Calculated properties

orthorhombic Cu₂₁Ge₂Si [#71]
functional: vdW-DF2
remark: doubtful: it includes the strain energy of another functional's geometry
ΔH_mix relative to Cu₇Si (Fm3̄m) and Cu₇Ge (Fm3̄m): -0.381 meV per atom